O-covered Mo(110) (0.50 ML, threefold sites, 2×1), surface Mo atom (bonded to O and 10 Mo, and to Cl of the adsorbate; 1.1 Å below the adsorbate-free surface's top heavy atom; one of 3 alike) beside intact adsorbed WCl5, coverage 0.89 per nm² by r²SCAN on r²SCAN+rVV10 geometries (remark: partly dissociated, with a bond stretched by over 18%; at best metastable, as a reacted form is lower; may include a change of magnetic state) → Bader charge of Mo with the core hole (hole charge included) 0.02 e